compound & space group & system & functional & remark & result \\
\hline
Hf₂TaSe₆ & - & neutral Ta-on-Hf antisite defect in a sheet, 36 atoms/cell & vdW-DF2 & - & density of states N(E) averaged over approximately EF ± 0.4 eV 0.365 states/eV per atom \\
tetragonal Rh₂PdCu₉ & P4/mmm, #123 & Ni dopant on a Cu site (site 3 of 4), site fraction 1/36 & DFT-HSE06 & doubtful: it includes the strain energy of another functional's geometry & substitution energy 0.38 eV \\
B2 IrAl & Pm-3m & Li substituting for Al, 1 in 16 & DFT-HSE06 & - & density of states N(E) averaged over approximately EF ± 0.4 eV 0.079 states/eV per atom \\
orthorhombic ZrSnSe₄ & Cmc2₁, #36 & atomically thin sheet, 1L & DFT (LDA) & - & electron affinity χ 4.31 eV \\
orthorhombic BaGa₂Se₄ & Cccm, #66 & I dopant on a Se site (site 1 of 2), site fraction 1/16 & DFT-PBEsol & - & calculated width of the largest electronic gap close to EF 1.427 eV; calculated HOMO-LUMO gap 0.000 eV \\
YScO3 & Pnma & (001) surface, 8.1 Å film & DFT-PBEsol & - & calculated smallest direct gap 3.673 eV \\
tetragonal HfCoGe₂ & P4/nmm, #129 & - & PET-OMat-S (machine-learned potential) & - & formation energy from the elements -0.49 eV per atom \\
orthorhombic barium hafnium sulfide & Cmcm, #63 & neutral Ba vacancy, 30-atom cell, chemical potentials of the pure elements & DFT-r2SCAN & - & E_form 6.86 eV \\
trigonal Rh₃Ge₂ & P3̄m1, #164 & - & SG4 & doubtful & density of states N(E) averaged over approximately EF ± 0.4 eV 0.320 states/eV per atom \\
monoclinic BaSI & C2/m, #12 & - & WC & - & calculated bandgap energy 1.46 eV \\
orthorhombic HfRh₆Al₅ & Cmmm, #65 & - & DFT-HSE06 & - & density of states N(E) averaged over approximately EF ± 0.4 eV 0.298 states/eV per atom \\
TaIrSi & Pnma & Mo substituting for Ta, 1 in 8 & DFT-PBEsol & - & density of states N(E) averaged over approximately EF ± 0.4 eV 0.376 states/eV per atom \\